[HSE06 hybrid DFT] SiAs2S5 (P-421m, no. 113): calculated direct band gap = 3.25 eV
[HSE06 hybrid DFT] NaAu3Te2 (P-3m1, no. 164): V/N = 32 Å³/atom
[r²SCAN+DMFT on the frontier bands at 600 K] Ba2HfNbO6 (Fm-3m, no. 225), bands: r2scan, kelvin: 600: z component of the instantaneous local moment in frontier-band DMFT = 1 μB
[DFT (PBE)] W3B2P2 (Cmmm, no. 65), non-spin-polarized: V/N = 12 Å³/atom
[DFT (PBEsol)] TaCoP (Pnma, no. 62): ΔHf = -0.9 eV/atom
[DFT (PBE)] rock-salt stannous sulfide: ΔHf = -0.4 eV/atom; vs observed: SnS (Pnma): formation enthalpy = -100 kJ/mol (298 K)
[r²SCAN+rVV10] NiAlO3 (R3, no. 146): ΔHf = -2.2 eV/atom
[a fit to the RPA's screening (on r²SCAN's bands)] Tl2BaSnTe4 (I-42m, no. 121): screening wavenumber = 1.15 Å⁻¹
[HSE06 hybrid DFT] Rb2Li2SiO4 (P-1, no. 2): calculated bandgap = 5.7 eV
[DFT (PBE)] Ag2TeSe (Pca21, no. 29): V/N = 26 Å³/atom
[r2SCAN meta-GGA] HfTaIr4B4 (P1, no. 1): net magnetic moment μ = 0.0 μ_B/atom
[DFT (PBE)] Zr2NiSb4 (P-4m2): V/N = 23 Å³/atom
[r²SCAN+rVV10] CoCl (Fm-3m): maximum local magnetic moment = 1.81 μB, μ0M = 0.00 T, energy gain of the FM state over the most stable alternative spin configuration = -64 meV per magnetic atom
[r2SCAN meta-GGA] MnFeP2 (P21/m, no. 11): crystal density = 6.06 g cm⁻³, atomisation energy per atom = 4.15 eV/atom, total density of states (TDOS) at EF = 0.303 per eV per atom
[r2SCAN meta-GGA] Hf2OsAl3 (P63/mmc, no. 194), non-spin-polarized: ΔHf = -0.6 eV/atom
[HSE06 hybrid DFT] PtHg4Cl2 (I4/mcm, no. 140): calculated bandgap = 0.0 eV